Simulation summary

Q: What does rMS-RPBEl give for VAs$_4$ (C2/c, No. 15)?
A: The calculated electronic band gap is 0.0 eV.

Q: What does PBEsol+D3 give for Ba$_2$AuP (Fm$\bar{3}$m, No. 225)?
A: The calculated electronic band gap is 0.5 eV.

Task: estimate the HSE result for Cu$_3$Ge (Pm$\bar{3}$m, No. 221) (remark: doubtful: it includes the strain energy of another functional's geometry).
Answer: heat of formation 0.0 eV/atom

Q: What does HSE give for FeCo$_2$AlC (P4/mmm, No. 123) (under biaxial strain of -2% in the (100) plane)?
A: The net magnetization is 1.0 μ_B/atom.

Task: estimate the r²SCAN result for Cs$_2$SnS$_2$O$_8$ (R$\bar{3}$m, No. 166).
Answer: relative permittivity ε$_r$ (electronic contribution, averaged over directions) 3.012, direction-averaged n(0) 1.735 and extraordinary minus ordinary refractive index -0.093

Q: What does HSE give for Mg2Ge2P3As (C2)?
A: The maximum zone-centre vibrational frequency of the computational cell is 386.8 1/cm.

Q: What does HSE give for Cd$_2$HgZnSe$_4$ (Cm, No. 8)?
A: The frequency of the lowest Γ-point optical mode (negative values denote imaginary frequencies) is 29.20 1/cm.

Q: What does PET-MAD-S 1.6+D3(BJ) (machine-learned potential) give for rhombohedral Ba2AgN (#160)?
A: The mean atomic volume is 28 Å³ per atom.

Q: What does GGA-PBEsol give for Be$_4$TeO$_3$ (P$\bar{4}$3m, No. 215)?
A: The mean atomic volume is 10 Å³ per atom.

Q: What does HISS give for AlB$_2$ (P6/mmm, No. 191) (uniaxially strained by -1% along [0001])?
A: The mean atomic volume is 8 Å³ per atom.

Q: What does HSE give for Pb$_5$CdSe$_3$Te$_3$ (P3m1, No. 156) (remark: without LO-TO splitting)?
A: The ω$_{max}$(Γ) is 143 1/cm.

Task: estimate the PET-OMat-S (machine-learned potential) result for Hf$_3$TiC$_2$Si$_2$ (P3m1, No. 156).
Answer: isotropic shear modulus μ (Hill approximation) 96.30 GPa, Young's modulus (Voigt–Reuss–Hill average) 240.3 GPa, elastic stiffness c11 256.1 GPa, elastic stiffness c12 90.91 GPa, elastic stiffness c13 109.7 GPa and elastic stiffness c33 302.5 GPa